{"compound": "Hf0.5Zr0.5O2 (polar orthorhombic Pca2₁) doped with Al on 6.25% of the cation sublattice and charge-balanced by vacancies on 1.56% of O sites", "system": "on a (111) polar-phase template at 0% epitaxial strain, in its own energetically favored orientation, one Hf15Zr15Al2O63 quasirandom configuration", "method": "r²SCAN+rVV10", "remark": "not checked against measurements", "relative energy with respect to the ferroelectric Pca2_1 film [meV per formula unit]": 0.0}
{"compound": "antipolar orthorhombic (Pbca) ZrO2 with Sc on 6.25% of the cation sites and compensating vacancies on 1.56% of the O sites", "system": "clamped to the polar phase's (001) plane at -3% biaxial strain, in its own lowest orientation, one quasi-random Zr30Sc2O63 cell", "method": "DFT (PBEsol)", "remark": "not checked against measurements", "relative energy with respect to the ferroelectric Pca2_1 film [meV per formula unit]": -77.2}